{"formula": "triclinic Bi₁₄MoO₂₄", "sg": "No. 1", "xc": "HSE06", "volume per atom [Å³/atom]": 17.5}
{"formula": "tetragonal PrPd₂O₄", "sg": "No. 88", "xc": "r²SCAN", "volume per atom [Å³/atom]": 12.7}
{"formula": "monoclinic SmIO₅", "sg": "No. 15", "xc": "HSE06", "volume per atom [Å³/atom]": 14.2}
{"formula": "monoclinic NdBi₃S₆", "sg": "No. 11", "xc": "r2SCAN+rVV10", "volume per atom [Å³/atom]": 25.6}